Calculated properties

## ordered In₀.₁Ga₀.₁Al₀.₈P₀.₈Sb₀.₂ (#5)
PET-OMAD-S+D3(BJ) (machine-learned potential) results
modulus of rigidity (Hill average): 34.66 GPa
Hill-averaged Young's modulus: 90.56 GPa
max. Γ phonon freq. (computed cell): 451.8 cm⁻¹
ΔE_mix vs. Imm2 InAl₄P₄Sb and Imm2 GaAl₄P₄Sb: 1.477 meV per atom
isotropic Poisson ratio (VRH): 0.307
hardness (Vickers, empirical estimate): 5.233 GPa